First-principles data

| compound | symmetry | method | remark | ΔHf [eV/atom] |
|---|---|---|---|---|
| orthorhombic Ag3 Al5 | Amm2 | HSE06 | - | -0.02 |
| RbSrSbCl6 | P312 | r2SCAN+rVV10 | - | -1.93 |
| tetragonal Br4 Cs2 I2 Sr1 Zn1 | I4/mmm | r²SCAN | - | -1.83 |
| tetragonal Al3 Co2 Rh1 | P4/mmm | RPA@PBEsol | doubtful: it includes the strain energy of another functional's geometry | -0.69 |
| rhombohedral Cd3 Hg2 Se5 | R3m | PET-OMAD-S (machine-learned potential) | - | -0.42 |
| tetragonal Br4 Cs1 H2 K1 | I422 | PBEsol | - | -1.17 |
| trigonal Ge4 Si7 Sn1 | P3m1 | HSE06 | - | 0.07 |
| tetragonal Ge1 Mg2 Si1 Sr2 | P4mm | mBEEF | - | -0.51 |
| tetragonal In1 Mg2 Y3 | P4/mmm | r²SCAN | - | -0.32 |
| rhombohedral B2 Cd1 Ge1 O6 | R-3 | LDA | doubtful: it includes the strain energy of another functional's geometry | -2.30 |
| double perovskite Ba2InSbO6 | - | LAK | - | -2.52 |
| cubic Cu1 Mo3 | Pm-3n | MACE-MPA-0 (machine-learned potential) | - | 0.11 |
| hexagonal C1 Zn1 Zr2 | P6_3/mmc | optB86b-vdW | - | -0.58 |
| tetragonal Ga2 In1 Zr1 | I-4m2 | PBEsol | - | -0.45 |
| tetragonal Ge3 Mg4 Mn4 Si1 | I4mm | SevenNet-0 (machine-learned potential) | - | -0.15 |
| rhombohedral B1 I1 N2 Sr2 | R-3m | revTPSS | - | -1.34 |
| hexagonal As1 Be1 Na1 | P-6m2 | RPA@r2SCAN | - | -0.53 |
| CsNaCdSe2 | I-4m2 | PET-OMAD-S (machine-learned potential) | - | -0.95 |
| cubic Au3 Cu1 In8 | Pm-3m | r²SCAN | - | -0.25 |
| monoclinic Al7 Ti1 | P2/m | HSE06 | doubtful: it includes the strain energy of another functional's geometry | -0.13 |
| cubic Au3 Se4 V1 | P-43m | HSE06 | - | -0.32 |
| tetragonal Ag3 Sc2 | I4/mmm | r²SCAN | - | -0.27 |
| orthorhombic Pd1 Ta1 | Pmma | LDA | - | -0.31 |
| trigonal Al4 As1 B2 N5 | P3m1 | PET-OMAD-S (machine-learned potential) | - | -0.82 |